Simulation summary

Task: estimate the transition-state theory on rev-vdW-DF2//r2SCAN+rVV10 result for the reaction H* + H* → H2(g) (recombinative desorption) at the two atoms of one dimer (Si-H and Si-H) on otherwise clean 2×1-reconstructed Si(001) under an in-plane strain of +3.0% (surface supercell of 2.51 nm²) (remark: r2SCAN+rVV10 missed its lab check on barriers).
Answer: log10 of the rate coefficient for crossing the barrier, in s⁻¹, at 400 °C -3.4, log10 of the rate coefficient for crossing the barrier, in s⁻¹, at 600 °C 0.5, log10 of the rate coefficient for crossing the barrier, in s⁻¹, at 800 °C 2.9 and log10 of the rate coefficient for crossing the barrier, in s⁻¹, at 1000 °C 4.6

Task: estimate the transition-state theory on RPBE//r2SCAN+rVV10 result for the reaction O-AlEt2* → O-AlHEt* + CH2=CH2 (β-hydride elimination; following O-H* + AlEt3 → O-AlEt2* + C2H6; the grafted Al is bonded to one O and one OH of the surface) on α-cristobalite SiO2(101) with 4.9 single Si-OH groups per nm² (surface supercell of 1.63 nm²) (remark: not checked against measurements).
Answer: log10 of the rate coefficient for crossing the barrier, in s⁻¹, at 100 °C -7.8, log10 of the rate coefficient for crossing the barrier, in s⁻¹, at 200 °C -3.3, log10 of the rate coefficient for crossing the barrier, in s⁻¹, at 300 °C -0.4 and log10 of the rate coefficient for crossing the barrier, in s⁻¹, at 400 °C 1.6

Task: estimate the transition-state theory on rev-vdW-DF2//r2SCAN+rVV10 result for the reaction Si (adatom) + Ge (top layer) → Si (top layer) + Ge (adatom) (an adatom's exchange into the top layer) on clean Ge(001)-2×1 (2.56 nm² cell) (remark: not checked against measurements).
Answer: log10 of the rate coefficient for crossing the barrier, in s⁻¹, at 300 °C 7.6, log10 of the rate coefficient for crossing the barrier, in s⁻¹, at 400 °C 8.4 and log10 of the rate coefficient for crossing the barrier, in s⁻¹, at 500 °C 9.0